DFT results

Calculations on a (001) slab of MgPtAu (space group Pnma) with r2SCAN yield a work function of 4.50 eV.